Computed values

At the PBEsol (partly with r2SCAN force constants) + T-matrix and Boltzmann transport level, Mo_Si in 4H-silicon carbide (4H, Si(k) site, neutral charge state, 2 unpaired electrons, defect concentration 1×10²⁰ cm⁻³, 300 K, RTA) (remark: the same calculation in r2SCAN missed its lab check; leaves out scattering by the defect's spin or reorientation; from a small supercell, whose images affect the defect strongly) shows a frequency at which the cumulative κ_L reaches 50% of its total of 2.6 THz and a MFP below which phonons contribute 50% of the lattice thermal conductivity of 510 nm.